| crystal | case | method | remark | net areal density of Mo atoms added per cycle at 100 °C [atoms/nm²] | net areal density of Mo atoms added per cycle at 200 °C [atoms/nm²] | net areal density of Mo atoms added per cycle at 300 °C [atoms/nm²] |
|---|---|---|---|---|---|---|
| Mo-on-Mo(110) thermal ALD (Mo(C6H5CH3)2 → H₂O₂) | doses: 10 Pa for 2 s then 100 Pa for 10 s, with 5 s purges | a mean-field microkinetic model on rev-vdW-DF2 (worse than guessing on published processes) | this model missed its lab check; depends on steps whose barriers are unknown; the model has no sink for the precursor's carbon, so any that stays limits growth; saturation is unsure, as dense layers rebuild the surface; no growth of Mo, with solid MoO2 favoured; that may be false, as this functional puts deposition too far uphill; the lack of growth may be false, as a ligand can't leave in the model | 0.00 | 0.00 | 0.00 |